{"formula": "rhombohedral In2SeS", "sg": "R3m", "xc": "PET-OMAD-S+D3(BJ) (machine-learned potential)", "Voigt–Reuss–Hill shear modulus [GPa]": 18.95, "Hill-averaged Young's modulus [GPa]": 48.32, "elastic constant C11 [GPa]": 73.29, "elastic constant C12 [GPa]": 26.19, "elastic constant C13 [GPa]": 17.81, "elastic constant C33 [GPa]": 56.40}
{"formula": "rhombohedral Al2CuS4", "sg": "R3m", "case": "atomically thin sheet, layer number N = 1", "xc": "PBE+D3(BJ)", "remark": "doubtful", "E_vac − E_F [eV]": 6.57}
{"formula": "(100) orthorhombic Pb2SnSe2Te surface", "sg": "Immm", "case": "8.7 Å slab", "xc": "DFT-PBEsol", "computed smallest direct gap [eV]": 0.270}
{"formula": "(001) monoclinic TiZrO4 surface", "sg": "P2/c", "case": "5.2 Å slab", "xc": "DFT-PBE", "average nearest-neighbour interatomic distance [Å]": 1.896, "extent of the slab's atomic coordinates along the surface normal [Å]": 3.654, "separation of the closest pair of atoms [Å]": 1.769}
{"formula": "monoclinic Mo3SSe3Te2", "sg": "Cm", "xc": "HSE06@PBE", "computed smallest direct gap [eV]": 1.674}
{"formula": "(010) orthorhombic NbTiB2 surface", "sg": "Amm2", "case": "4.9 Å slab", "xc": "MACE-MPA-0 (machine-learned potential)", "E_surf [J/m2]": 3.27}
{"formula": "(010) rhombohedral SnGeSeTe surface", "sg": "R3m", "case": "8.4 Å slab", "xc": "DFT-r2SCAN", "electron affinity [eV]": 4.01}
{"formula": "orthorhombic Ir5Ru3", "sg": "Amm2", "case": "neutral Ru monovacancy (VRu) (site 1 of 3), Ir-rich environment, 32 atoms per supercell", "xc": "MACE-MPA-0 (machine-learned potential)", "formation energy [eV]": 1.82}
{"formula": "orthorhombic RuTiO4", "sg": "Cmmm", "xc": "DFT-PBEsol", "electronic DOS in a window of about ±0.2 eV centered on the Fermi energy [states/eV per atom]": 0.563, "spin polarisation of the electronic states near the Fermi level [%]": -36.75, "maximum site-projected spin moment [Bohr magnetons]": 0.598}
{"formula": "hexagonal WSeTe", "sg": "P63mc", "case": "atomically thin sheet, layer number N = 1", "xc": "r2SCAN+rVV10", "remark": "doubtful", "IP [eV]": 4.73}
{"formula": "tetragonal Sn3Si5", "sg": "I-42m", "xc": "DFT-PBEsol", "density [g/cm3]": 5.263, "average nearest-neighbour interatomic distance [Å]": 2.588, "cell parameter a [Å]": 7.295, "cell parameter along the c axis [Å]": 5.888, "average distance between Sn and its 6 nearest neighbours [Å]": 2.817, "average distance between Si and its 6 nearest neighbours [Å]": 2.751}
{"formula": "hexagonal Zr3HfN4", "sg": "P-6m2", "case": "substitutional O on the N site (ON) (next to 3 Hf and 3 Zr), substitution level 1/16", "xc": "DFT-r2SCAN", "remark": "doubtful", "substitution energy E_sub [eV]": -1.72}
{"formula": "tetragonal ZrHfC2", "sg": "P4/mmm", "xc": "PET-OMAD-S (machine-learned potential)", "heat of formation [eV atom⁻¹]": -0.97}
{"formula": "orthorhombic MoNb", "sg": "Cmmm", "case": "neutral Nb antisite on the Mo site (NbMo), -1.5% biaxial strain in the (100) plane, 32-atom supercell", "xc": "optB88-vdW", "electronic DOS in a window of about ±0.4 eV centered on the Fermi energy [states/eV per atom]": 0.675}
{"formula": "hexagonal BN", "sg": "P-6m2", "case": "atomically thin sheet, 2-layer slab", "xc": "rev-vdW-DF2", "remark": "doubtful: two programs disagree under rev-vdW-DF2", "CBM effective mass [m_0]": 0.51}
{"formula": "LaB6", "sg": "Pm-3m", "case": "(110) surface, 11.8 Å film", "xc": "DFT-PBE", "E_surf [J/m2]": 2.77}
{"formula": "InGaSe2", "sg": "Pm", "xc": "PBE+D3(BJ)", "mean atomic volume [Å³ per atom]": 26.9}
{"formula": "InSbNi2O6", "sg": "R3", "case": "neutral Sb vacancy, 40-atom cell", "xc": "TPSS", "remark": "not the ground state", "net magnetic moment of the simulation cell (spin only) [Bohr magnetons]": 11, "maximum site-projected spin moment [Bohr magnetons]": 1.536}
{"formula": "VMoO5", "sg": "P4/n", "case": "sheet, 2 layers", "xc": "DFT-HSE06", "remark": "doubtful: this k-mesh is coarse for a metal", "electron affinity [eV]": 5.55}
{"formula": "ScN", "sg": "I4/mmm", "case": "neutral N interstitial, under -3% of biaxial strain in the (001) plane, 32-atom cell", "xc": "DFT-PBE", "net magnetic moment of the simulation cell (spin only) [Bohr magnetons]": 1.068, "maximum site-projected spin moment [Bohr magnetons]": 0.172}
{"formula": "CdHgZnS3", "sg": "P3m1", "case": "under +2% of biaxial strain in the (0001) plane (on the ordered crystal's own axes)", "xc": "HSE06@PBE", "computed largest spacing between adjacent energy levels near the Fermi level [eV]": 1.364, "computed gap between the highest occupied and lowest unoccupied levels [eV]": 1.364}
{"formula": "(010) zeta-Fe2N-type W2C surface", "case": "12.1 Å slab", "xc": "RPBE", "remark": "doubtful: it includes the strain energy of another functional's geometry", "E_surf [J/m2]": 3.10}
{"formula": "rhombohedral TiZr4N5", "sg": "R-3m", "xc": "DFT-PBEsol", "electronic DOS in a window of about ±0.4 eV centered on the Fermi energy [states/eV per atom]": 0.342}
{"formula": "NiSi", "case": "film with its surfaces parallel to the (001) planes, approximately 8 Å thick", "xc": "revPBE", "electronic DOS in a window of about ±0.2 eV centered on the Fermi energy [states/eV per atom]": 0.526}